Computed values

Crystal; Symmetry; Theory; Result
monoclinic V3Sr2O8; C2/m, no. 12; r²SCAN+U; "mean Bader charge on strontium atoms 1.65 e; mean Bader charge on vanadium atoms 2.19 e; mean Bader charge on oxygen atoms -1.23 e"
MoCo5; P-62m; r²SCAN; "mean Bader charge on molybdenum atoms 0.61 e; mean Bader charge on cobalt atoms -0.12 e"
orthorhombic Co6MoTi; Pmm2, no. 25; r²SCAN; "mean Bader charge on titanium atoms 1.39 e; mean Bader charge on molybdenum atoms 0.52 e; mean Bader charge on cobalt atoms -0.32 e"
monoclinic AuPd6Fe3; P2_1/m, no. 11; r²SCAN; "mean Bader charge on iron atoms 0.79 e; mean Bader charge on palladium atoms -0.35 e; mean Bader charge on gold atoms -0.28 e"
hexagonal Be4KSbO7; P6_3mc, no. 186; r²SCAN; "mean Bader charge on potassium atoms 0.82 e; mean Bader charge on beryllium atoms 1.76 e; mean Bader charge on antimony atoms 3.11 e; mean Bader charge on oxygen atoms -1.57 e"
tetragonal Zn3NbHf4; P4/mmm, no. 123; r²SCAN; "mean Bader charge on hafnium atoms 0.95 e; mean Bader charge on niobium atoms -0.63 e; mean Bader charge on zinc atoms -1.06 e"
cubic Mn4CrNb; F-43m, no. 216; r²SCAN; "mean Bader charge on niobium atoms 0.73 e; mean Bader charge on chromium atoms 0.43 e; mean Bader charge on manganese atoms -0.29 e"
LaGaSi2; P-3m1; r²SCAN; "mean Bader charge on lanthanum atoms 1.42 e; mean Bader charge on gallium atoms 0.20 e; mean Bader charge on silicon atoms -0.81 e"